Computed values

O2 on the clean Ta-terminated (0001) surface of θ-TaN, coverage 1.12 per nm², reacted: split into 2 × O (on Ta), 1 O-O bond opened; RPBE (remark: the same calculation in r2SCAN+rVV10 missed its lab check; the surface is metastable, as it has a lower form); reactive adsorption energy from the gas (negative if exothermic): -10.05 eV
non-crystalline InGaZnO4, Zn atom (neighbours O at 1.89, 1.95 and 1.99 Å; nearest metal Zn at 2.89 Å; 2.05 Å from the defect) at an O vacancy holding one H (charge 0; as H on metal; the missing O was bonded to 1 In, 1 Ga and 1 Zn; nearest metals In at 1.9 Å, Zn at 2.0 Å, Ga at 2.3 Å, In at 2.8 Å and In at 3.5 Å); r2SCAN (remark: a learned potential made the glass; it may ionize in a larger cell; this form is never the stable one in HSE06); net s spin on the atom (in its PAW sphere): 0.031 electrons; net p spin on the atom (in its PAW sphere): 0.028 electrons; net d spin on the atom (in its PAW sphere): 0.013 electrons
SiO2 on fully relaxed (001) Si0.5Ge0.5, Ge atom (bonded to 2 Si at 2.40 Å and 2 Ge at 2.44 to 2.45 Å; 8.9 Å into the Si0.5Ge0.5 from the interface) in a stack; HSE06 (remark: one small model of the interface; the alloy is an ordered stand-in); intrinsic-atomic-orbital (IAO) charge of Ge (ground state): -0.04 e
quartz (silicon(IV) oxide) (space group P3_221, No. 154), defect pair of a Ga substitutional on Si and a N substitutional on O, charge 0, C1 symmetry; r2SCAN; bond length N-Si (at the defect): 1.770 Å; net spin moment: 2 μB
amorphous indium gallium zinc oxide with an atomic ratio of In:Ga:Zn = 3:1:2, Ga atom (bonded to 4 O; 3.68 Å from the defect) at interstitial H (charge -1; as H on metal; nearest metals Zn at 1.6 Å, In at 2.1 Å, Zn at 2.6 Å, Zn at 2.7 Å and Zn at 3.1 Å); r2SCAN (remark: not checked against measurements; a learned potential made the glass; usually not the lowest form at this charge; without the cell's charged background, about 0.2 eV higher per unit of positive charge; with the core hole its sign may differ); initial-state Ga 1s binding-energy shift (relative to its element's mean in the defect-free film): -0.22 eV; initial-state Ga 1s binding-energy shift (relative to the same atom without the defect): -0.29 eV
P-doped Si3Ge (P-4m2, 0.694% of Si sites substituted, 2.5×10²⁰ cm⁻³), ordered alloy, periodic array of neutral dopants, site beside 4 Si, at the undoped r2SCAN lattice, site symmetry -42m, no spin-orbit coupling; r2SCAN (remark: not checked against measurements; another form is close in energy, and other methods may prefer it); dopant scattering potential for electrons (rms matrix element times cell volume, between states 0.38 Å⁻¹ apart and 0.18 eV from the band edge): 14 eV Å³
a vacancy of Pb at the 180° domain wall on (100) in tetragonal PbTiO3, with a and b clamped to SrTiO3, charge -2, defect at (0, 0, 0) of the non-polar parent's cell, one defect per 65 Å² of wall, wall moving held flat; r2SCAN+rVV10 (remark: not checked against measurements); barrier for the same area of wall without the defect: 0.317 eV
[WO(O2)2(OH)(H2O)]- (solvent: water), distorted pentagonal bipyramidal, singlet, ligand bound by 4 O; ligand, in any protonation state: peroxide; ωB97M-V/SMD//B3LYP-D4 with no outer waters; intrinsic atomic orbital charge on W: 2.06 e; mean intrinsic atomic orbital charge per O2 ligand: -0.99 e; intrinsic atomic orbital charge on the hydroxide ligand: -0.48 e; intrinsic atomic orbital charge on the water ligand: 0.10 e; intrinsic atomic orbital charge on the oxo ligand: -0.69 e; intrinsic atomic orbital charge on the most positive H: 0.426 e
aqueous cleavage of the Sb-O bond of Sb(OH)2-OSb(OH)2 (a cluster model of the native oxide of a III-V compound of Sb) by acid hydrolysis with H3O⁺, 3 further explicit waters, etchant at 1 mol/L, associative path; PBE0-D3(BJ)/SMD//B3LYP-D4 (remark: this method missed its lab check; no saddle was found, so a constrained structure stands in for it; in ωB97M-V/SMD it lies below a neighboring minimum, so is no barrier from that side; probably too high, as the hydronium must stay beside the bond); Gibbs energy of the fourth transition state relative to the separated reactants (Sb-O breaks, 25 °C): 14.2 kJ/mol
gaseous GaMe2(acac), name: (acetylacetonato)dimethylgallium; B2GP-PLYP-D3(BJ)//ωB97X-D3(BJ) (remark: not checked against measurements); vertical ionization energy: 8.60 eV; adiabatic ionization energy: 8.12 eV; adiabatic electron affinity: 0.30 eV; anion vertical detachment energy: 0.63 eV
CaZnSi (space group P63/mmc), r2SCAN structure; PBEsol + Boltzmann transport with a constant mean free path (remark: not checked against measurements); transverse orbital magnetoresistance Δρ/ρ (averaged over three axes, with field times mean free path at 100 T nm): 1.4 %; transverse orbital magnetoresistance Δρ/ρ (averaged over three axes, with field times mean free path at 1000 T nm): 81 %; longitudinal orbital magnetoresistance Δρ/ρ (averaged over three axes, with field times mean free path at 100 T nm): 0.23 %; longitudinal orbital magnetoresistance Δρ/ρ (averaged over three axes, with field times mean free path at 1000 T nm): 4.8 %
NiRhP (space group P4/nmm), r2SCAN structure; PBEsol + Boltzmann transport with a constant mean free path (remark: not checked against measurements); transverse orbital magnetoresistance Δρ/ρ (averaged over three axes, with field times mean free path at 100 T nm): 1.2 %; transverse orbital magnetoresistance Δρ/ρ (averaged over three axes, with field times mean free path at 1000 T nm): 39 %; longitudinal orbital magnetoresistance Δρ/ρ (averaged over three axes, with field times mean free path at 100 T nm): 1.3 %; longitudinal orbital magnetoresistance Δρ/ρ (averaged over three axes, with field times mean free path at 1000 T nm): 24 %
Ca-substituted ZnO in the zinc blende structure, with a Ca cation site fraction of 50%, stress-free, one quasi-random Zn24Ca24O48 cell; r2SCAN+rVV10; volume per cation site: 28.36 Å³
2H-tungsten(IV) sulfide, Sc substitutional on W; r2SCAN+rVV10; unpaired electrons (charge 0): 1; unpaired electrons (charge -1): 0.0; unpaired electrons (charge -2): 1; unpaired electrons (charge -3): 0.0; local moment on the Sc atom (charge 0, in its PAW sphere): 0.07 μB; local moment on the Sc atom (charge -2, in its PAW sphere): 0.07 μB
corundum (aluminum(III) oxide), vacant O site, net spin 0 μB at charge +2 and 1 μB at charge +1; r2SCAN (remark: such values missed their lab check); emission width at 0 K (electron capture at charge +2): 0.76 eV; emission width at 0 K (hole capture at charge +1): 0.75 eV
amorphous indium gallium zinc oxide with an atomic ratio of In:Ga:Zn = 4:2:3, O atom (bonded to 2 In and 1 Ga; 2.70 Å from the defect) at interstitial H (charge -1; as a hydroxyl; nearest metals In at 2.6 Å, In at 2.7 Å, In at 2.8 Å, In at 2.8 Å and Zn at 3.1 Å); HSE06 on r2SCAN geometries (remark: such values missed their lab check; a learned potential made the glass; it may ionize in a larger cell; metals trap two of the electrons, and in HSE06 such forms are almost never as stable as charge +1; includes a lasting rearrangement of the glass); quadrupole coupling C_Q of ¹⁷O: 5.44 MHz
bare Mo(110), reaction SiH3(NiPr2) → SiH2(NiPr2)* + H* (SiH3(NiPr2) = (diisopropylamino)silane) at a full inhibitor layer of (dimethylamino)trimethylsilane (bound by SiMe3(NMe2) → SiC5H14N* + ½ H2; 2.0 per nm²), less one molecule per cell,, 1.54 nm² cell; rev-vdW-DF2//r2SCAN+rVV10 (remark: not checked against measurements; other bonds change too); reaction energy (from the separated reactants to the adsorbed products): -4.08 eV
reaction WCp2* → W(Cp)* + (Cp)* on W(110); r2SCAN+rVV10//rev-vdW-DF2 (remark: this method puts whole depositions too far uphill); reaction energy (each species adsorbed separately): 0.02 eV
bare Cu(111) slab, (cyclopentadienyl)tris(dimethylamido)hafnium adsorbed on a full inhibitor layer of ethanol (bound by EtOH → C2H5O* + ½ H2; 4.7 per nm²), less one molecule per cell,, 1.48 nm² cell; transition-state theory on rev-vdW-DF2//r2SCAN+rVV10 (remark: not checked against measurements; the inhibitors move aside, over an unknown barrier; with estimated vibrations); log10 of the rate constant of molecular desorption in s⁻¹ (150 °C): 12.1
cleavage of hydrogen from surface-bound C2H4, with CH2CH and H both staying adsorbed, on Al3Ti(110) terminated by aluminum; rev-vdW-DF2; C-H distance in the transition state (breaking bond): 1.54 Å; magnitude of the transition state's imaginary frequency (rigid slab): 695 cm-1; net Bader charge on the adsorbate in the transition state: -1.53 e; zero-point correction to the forward barrier: -0.15 eV
gas-phase dissociative ionization e⁻ + InMe(iBu) → InMe⁺ + iBu + 2 e⁻; r2SCAN-D4//ωB97X-D3(BJ) (remark: not checked against measurements); thermochemical threshold energy at 0 K: 8.18 eV
SiHOC(CH3)(CHC(CH3)(O))* → acac* + SiH* on Ru(10-15), acac: acetylacetonate; harmonic transition-state theory on rev-vdW-DF2 (remark: this method missed its lab check on barriers; a bond is so stretched that an adsorbate may be little more than its pieces; the saddle has no imaginary mode on a rigid slab; a lower path, on which other bonds change too, may exist; the barrier may be far too high, as the path may not begin at the reactant's lowest pose; the saddle is mainly another motion than the bond's breaking); log10 of the forward rate constant in s⁻¹ (200 °C): -1.0; log10 of the forward rate constant in s⁻¹ (300 °C): 1.5; log10 of the forward rate constant in s⁻¹ (400 °C): 3.2
gas-phase reaction Al(CH3)3 → Al(CH2)(CH3) + CH4; r2SCAN+rVV10//PBE0-D3(BJ) (remark: the same calculation in ωB97M-V missed its lab check on main-group barriers); activation enthalpy at 298 K (one step): 298.8 kJ/mol
Σ3 [1-10] (22-1)/(001) ATGB in rocksalt TiC; r2SCAN (remark: not checked against measurements); work of separation to the crystal's plain, relaxed faces: 4.08 J/m²; work of cleaving the perfect crystal on the boundary's planes: 6.45 J/m²